amorphous GaZnO_x (Ga/Zn = 2/1), O atom (neighbours Ga at 1.82 Å (which has 4 O), Ga at 1.94 Å (4 O), Ga at 1.95 Å (4 O); 1.69 Å from the defect) at an O vacancy (charge +2; the missing O was bonded to 2 Ga and 1 Zn; nearest metals Ga at 1.9 Å, Ga at 2.1 Å, Zn at 2.5 Å, Ga at 3.4 Å and Ga at 3.5 Å) by r2SCAN ΔSCF (remark: not checked against measurements; a learned potential made the glass; without the cell's charged background, about 0.2 eV higher per unit of positive charge) -> core-electron binding energy shift ΔCEBE of O 1s from the O mean in the defect-free film 1.26 eV
amorphous Ga-Zn oxide (Ga:Zn = 1:1), O atom (neighbours Ga at 1.77 Å (which has 4 O), Zn at 1.97 Å (3 O), Zn at 2.01 Å (5 O); 2.84 Å from the defect) at interstitial H (charge -1; as H on metal; nearest metals Zn at 1.7 Å, Zn at 1.7 Å, Zn at 3.2 Å, Ga at 3.3 Å and Ga at 3.3 Å) by LAK ΔSCF on r2SCAN geometries (remark: not checked against measurements; a learned potential made the glass; usually not the lowest form at this charge; without the cell's charged background, about 0.2 eV higher per unit of positive charge) -> core-electron binding energy shift ΔCEBE of O 1s from the O mean in the defect-free film -1.41 eV
HfO<sub>2</sub> on In<sub>3</sub>GaZn<sub>2</sub>O<sub>8</sub> (both amorphous), O atom (bonded to 1 H at 1.00 Å, 1 Ga at 2.02 Å and 2 In at 2.18 to 2.44 Å; bonded to the added H; 3.0 Å into the amorphous In3GaZn2O8 from the interface) at an O vacancy with added 2 H (charge +4; 2.1 Å into the amorphous In3GaZn2O8 from the interface) in a stack by PBEsol ΔSCF on HSE06 geometries (remark: atoms' shifts narrowly missed their lab check; one small model of the interface; includes a wider rearrangement of the stack; the passivant doesn't stay bonded at the defect) -> O 1s BE shift vs. the same atom without the defect 2.36 eV, O 1s ΔBE, initial-state part (with defect minus without, same atom) 1.88 eV, contribution of final-state screening to the oxygen 1s XPS shift compared with the same atom without the defect 0.48 eV
amorphous ZrO2 on amorphous Al2O3, O atom (bonded to 3 Zr at 2.08 to 2.19 Å; 2.8 Å from the defect's centre; 4.0 Å into the amorphous ZrO2 from the interface) at an O vacancy (charge +2; 5.5 Å into the amorphous ZrO2 from the interface) in a stack by HSE06 ΔSCF (remark: atoms' shifts narrowly missed their lab check; one small model of the interface; includes a wider rearrangement of the stack) -> E<sub>B</sub> − ⟨E<sub>B</sub>⟩ for O 1s (average taken inside the amorphous ZrO<sub>2</sub> without the defect) 0.12 eV
cubic Y2O3 (Ia-3), Ge on Y's site next to Ge on Y's site, charge -2, on the Y site with 6 O at 2.25 to 2.33 Å and the Y site with 6 O at 2.28 Å, atom: O with 1 Ge at 1.86 Å and 2 Y at 2.18 to 2.44 Å, 1.9 Å from the defect by r2SCAN ΔSCF (remark: such values missed their lab check) -> change in oxygen 1s binding energy from its perfect-crystal value -0.89 eV, initial-state O 1s binding-energy shift with respect to the pristine crystal -0.66 eV, core-hole screening component of the oxygen 1s XPS chemical shift vs. the defect-free crystal -0.23 eV
amorphous Hf0.5Zr0.5O2 on amorphous SiO2, O atom (bonded to 2 Zr at 2.05 to 2.15 Å and 1 Hf at 2.21 Å; 1.5 Å from the defect's centre; 3.2 Å into the amorphous Hf0.5Zr0.5O2 from the interface) at an O vacancy (charge +2; 2.7 Å into the amorphous Hf0.5Zr0.5O2 from the interface) in a stack by r2SCAN ΔSCF on HSE06 geometries (remark: atoms' shifts narrowly missed their lab check; one small model of the interface; includes a wider rearrangement of the stack; atoms move off their sites) -> E<sub>B</sub> − ⟨E<sub>B</sub>⟩ for O 1s (average taken inside the amorphous Hf<sub>0.5</sub>Zr<sub>0.5</sub>O<sub>2</sub> without the defect) 0.46 eV
Si<sub>0.5</sub>Ge<sub>0.5</sub>(100) with Si–OH and Ge–H on every dimer, alternating sides along the dimer row, O atom (in CO; bonded to C) of reacted CO (inserted into a surface Ge-Si bond), coverage 0.82 per nm² by HSE06 ΔSCF on r2SCAN+rVV10 geometries (remark: not checked against measurements; one random arrangement of the alloy; other products may be lower; less sure, as electrons probably drifted into a level that the hole pulls down) -> O 1s core-electron binding energy shift (ΔCEBE) relative to O bound to C in an isolated CO molecule -7.16 eV
HfO<sub>2</sub>/SiO<sub>2</sub> on Si<sub>0.75</sub>Ge<sub>0.25</sub>(001) pseudomorphically strained to Si, O atom (bonded to 3 Si at 1.77 to 1.89 Å; 2.3 Å from the defect's centre; 1.9 Å into the amorphous SiO2 from the Si0.75Ge0.25/SiO2 interface at the channel's upper face) at a Si dangling bond (backed by one Ge, one O and one Si) with added S (charge +1; at the Si0.75Ge0.25/SiO2 interface at the channel's upper face) in a stack by PBEsol ΔSCF on HSE06 geometries (remark: atoms' shifts narrowly missed their lab check; one small model of the interface; the alloy is an ordered stand-in; the defect has rebonded away from its first site) -> O 1s core-level shift (CLS) referenced to the mean binding energy within the a-SiO<sub>2</sub> on the channel's upper side in the absence of the defect 1.38 eV, initial-state contribution to the O 1s core-level shift, referenced to the mean line in the defect-free amorphous SiO<sub>2</sub> on the channel's upper face 2.31 eV, relaxation (final-state) component of the O 1s BE shift with respect to the mean line in the undefected amorphous SiO<sub>2</sub> on the channel's upper face -0.93 eV
amorphous indium gallium zinc oxide with an atomic ratio of In:Ga:Zn = 5:1:6, O atom (of a hydroxyl; neighbours In at 2.12 Å (which has 5 O), In at 2.14 Å (5 O), In at 2.63 Å (6 O); H at 0.991 Å; 0.99 Å from the defect) at interstitial H (charge +1; as a hydroxyl; nearest metals Ga at 2.6 Å, In at 2.7 Å, In at 2.8 Å, In at 2.9 Å and Zn at 3.3 Å) by HSE06 ΔSCF on r2SCAN geometries (remark: a learned potential made the glass; without the cell's charged background, about 0.2 eV higher per unit of positive charge) -> core-electron binding energy shift ΔCEBE of O 1s from the O mean in the defect-free film 1.85 eV
monoclinic HfO<sub>2</sub>(001)/amorphous SiO<sub>2</sub> stack, O atom (bonded to 3 Hf at 2.05 to 2.14 Å; 0.4 Å from the defect's centre; 3.2 Å into the monoclinic HfO2 from the interface) at an O vacancy (charge +2; 3.5 Å into the monoclinic HfO2 from the interface) in a stack by PBEsol ΔSCF on HSE06 geometries (remark: atoms' shifts narrowly missed their lab check; one small model of the interface; atoms move off their sites; the defect has rebonded away from its first site) -> O 1s BE shift vs. the same atom without the defect 1.06 eV, O 1s ΔBE, initial-state part (with defect minus without, same atom) 1.19 eV, contribution of final-state screening to the oxygen 1s XPS shift compared with the same atom without the defect -0.13 eV
monoclinic ZrO2(010) between TiN(001) electrodes with 5.5 more O per nm², O atom (bonded to 1 Al at 1.71 Å and 2 Zr at 1.99 to 2.74 Å; bonded to the added Al; 2.1 Å into the monoclinic ZrO2(010) from the electrode's outer plane) at Al on Ti's site (1.0 Å outside the electrode's outer plane) in a stack by PBEsol ΔSCF on r2SCAN geometries (remark: atoms' shifts narrowly missed their lab check; one small model of the interface; atoms move off their sites; the shift's zero is unsure by a few tenths of an eV) -> O 1s core-level binding-energy shift ΔE<sub>B</sub> from the mean peak position 3 to 5.5 Å from the metal in monoclinic ZrO<sub>2</sub>(010) with the defect absent -0.26 eV, initial-state part of the O 1s XPS chemical shift, measured from the mean line position 3–5.5 Å away from the metal in (010)-oriented monoclinic ZrO<sub>2</sub> with the defect absent -0.44 eV, O 1s final-state shift relative to the mean line of defect-free monoclinic ZrO<sub>2</sub>(010) between 3 and 5.5 Å from the metal 0.18 eV
amorphous Al2O3 on amorphous InGaZn4O7, O atom (bonded to 1 C at 1.24 Å and 1 In at 2.28 Å with an angle of 128°; bonded to the added C; 1.5 Å into the amorphous InGaZn4O7 from the interface) at C on O's site with added H (charge +7; 2.8 Å into the amorphous InGaZn4O7 from the interface) in a stack by HSE06 ΔSCF (remark: atoms' shifts narrowly missed their lab check; one small model of the interface; includes a wider rearrangement of the stack; an unsure alignment; atoms move off their sites) -> O 1s BE shift vs. the same atom without the defect 2.48 eV
amorphous InGaO_x (In/Ga = 3/1), O atom (neighbours In at 2.03 Å (which has 6 O), In at 2.09 Å (5 O), In at 2.16 Å (6 O)), defect-free, quenched sample 7 by HSE06 ΔSCF on r2SCAN geometries (remark: not checked against measurements; a learned potential made the glass) -> core-electron binding energy shift ΔCEBE of O 1s from the O mean in the defect-free film -0.07 eV
amorphous indium gallium zinc oxide with an atomic ratio of In:Ga:Zn = 1:1:4, O atom (of a hydroxyl; neighbours Zn at 2.05 Å (which has 4 O), Zn at 2.08 Å (4 O), In at 2.48 Å (5 O); H at 0.968 Å; 0.97 Å from the defect) at an O vacancy holding two H (charge +2; as one H on metal and a hydroxyl; the missing O was bonded to 1 In, 1 Ga and 2 Zn; nearest metals Ga at 1.9 Å, Zn at 2.0 Å, In at 2.6 Å, Ga at 3.3 Å and Zn at 3.5 Å) by r2SCAN ΔSCF (remark: a learned potential made the glass; the structure isn't a minimum in HSE06; without the cell's charged background, about 0.2 eV higher per unit of positive charge) -> core-electron binding energy shift ΔCEBE of O 1s from the O mean in the defect-free film 1.93 eV
amorphous In-Ga-Zn oxide (In:Ga:Zn = 1:1:2), O atom (neighbours Zn at 1.83 Å (which has 3 O), Ga at 1.86 Å (4 O), Ga at 1.91 Å (4 O); 3.4 Å from the defect) at an O vacancy (charge +2; the missing O was bonded to 2 In and 2 Zn; nearest metals Zn at 1.8 Å, In at 2.3 Å, In at 2.3 Å, Zn at 2.8 Å and Ga at 3.3 Å) by LAK ΔSCF on r2SCAN geometries (remark: not checked against measurements; a learned potential made the glass; without the cell's charged background, about 0.2 eV higher per unit of positive charge) -> core-electron binding energy shift ΔCEBE of O 1s from the O mean in the defect-free film 0.60 eV
bare α-Al2O3(0001), O atom (bonded to C, and to Al of the surface; O-C 1.17 Å, O-surface Al 2.05 Å; one of 2 alike) of intact adsorbed dicobalt hexacarbonyl tert-butylacetylene, coverage 0.73 per nm² by PBEsol ΔSCF on r2SCAN+rVV10 geometries (remark: not checked against measurements; a bond of the surface opens; less sure, as electrons probably drifted into a level that the hole pulls down) -> core-level O 1s binding-energy shift (relative to O bonded to C in gaseous CCTBA) 0.18 eV